DFT results

Within detailed balance with unit sticking on RPBE//rev-vdW-DF2, AlHI2 on the Al/Cu-terminated (101) facet of the θ phase of CuAl2 (remark: the same calculation in rev-vdW-DF2 missed its lab check on binding energies) is found to have a log10 of the rate constant for desorption in s⁻¹ at 200 °C of 8.2, a log10 of the rate constant for desorption in s⁻¹ at 300 °C of 9.6 and a log10 of the rate constant for desorption in s⁻¹ at 400 °C of 10.6.

Within detailed balance with unit sticking on r2SCAN+rVV10//rev-vdW-DF2, CHCNH2 on the Co/Si-terminated (110) surface of CoSi2 (remark: the same calculation in rev-vdW-DF2 missed its lab check on binding energies) is found to have a log10 of the rate constant for desorption in s⁻¹ at 200 °C of -15.6, a log10 of the rate constant for desorption in s⁻¹ at 300 °C of -9.7 and a log10 of the rate constant for desorption in s⁻¹ at 400 °C of -5.5.

Within detailed balance with unit sticking on r2SCAN+rVV10//rev-vdW-DF2, Rh(100) with adsorbed BHF2 (remark: the same calculation in rev-vdW-DF2 missed its lab check on binding energies; some starts fell apart, so it may be short-lived) is found to have a log10 of the rate constant for desorption in s⁻¹ at 200 °C of 13.3, a log10 of the rate constant for desorption in s⁻¹ at 300 °C of 13.3 and a log10 of the rate constant for desorption in s⁻¹ at 400 °C of 13.3.

Zr(CH3)2Cp2 adsorbed on Si-terminated ZrSi2(021) (axes c < a < b) was studied in detailed balance with unit sticking on optB88-vdW//rev-vdW-DF2 (remark: the same calculation in rev-vdW-DF2 missed its lab check on binding energies), where its log10 of the rate constant for desorption in s⁻¹ at 200 °C equals 5.8, its log10 of the rate constant for desorption in s⁻¹ at 300 °C equals 8.0 and its log10 of the rate constant for desorption in s⁻¹ at 400 °C equals 9.5.

Within detailed balance with unit sticking on RPBE//rev-vdW-DF2, AlClI2(ads) on Ni2Al3(10-11) with Al termination (remark: the same calculation in rev-vdW-DF2 missed its lab check on binding energies) is found to have a log10 of the rate constant for desorption in s⁻¹ at 200 °C of -2.9, a log10 of the rate constant for desorption in s⁻¹ at 300 °C of 0.5 and a log10 of the rate constant for desorption in s⁻¹ at 400 °C of 2.9.

cyclo[CH2CH2CH2CH2CH2CH2](ads) on Ti5Si3(0001), Si/Ti-terminated was studied in detailed balance with unit sticking on r2SCAN+rVV10//rev-vdW-DF2 (remark: the same calculation in rev-vdW-DF2 missed its lab check on binding energies; run without spin, with rev-vdW-DF2's change with spin added; the program warned about an electronic state), where its log10 of the rate constant for desorption in s⁻¹ at 200 °C equals 8.1, its log10 of the rate constant for desorption in s⁻¹ at 300 °C equals 9.3 and its log10 of the rate constant for desorption in s⁻¹ at 400 °C equals 10.2.

cod adsorbed on Al/Cu-terminated η2-CuAl(001) (axes b < c < a) (cod: 1,5-cyclooctadiene) was studied in detailed balance with unit sticking on r2SCAN+rVV10//rev-vdW-DF2 (remark: the same calculation in rev-vdW-DF2 missed its lab check on binding energies), where its log10 of the rate constant for desorption in s⁻¹ at 200 °C equals 3.8, its log10 of the rate constant for desorption in s⁻¹ at 300 °C equals 6.3 and its log10 of the rate constant for desorption in s⁻¹ at 400 °C equals 8.0.

Within detailed balance with unit sticking on rev-vdW-DF2, Ir(100) with adsorbed CH3CH2CH2CH3 (remark: this method missed its lab check on binding energies) is found to have a log10 of the rate constant for desorption in s⁻¹ at 200 °C of 9.6, a log10 of the rate constant for desorption in s⁻¹ at 300 °C of 10.7 and a log10 of the rate constant for desorption in s⁻¹ at 400 °C of 11.4.